Simulation summary

1. Co$_6$W$_3$Ta (No. 1): PBEsol volume 12.4 A^3/atom
2. Cu$_3$Li (No. 166): HSE06 volume 12.2 A^3/atom
3. Cd$_2$PdK$_2$Cl$_8$ (No. 12): PBEsol volume 25.0 A^3/atom
4. ZnLaPO (No. 129): r2SCAN+rVV10 volume 17.9 A^3/atom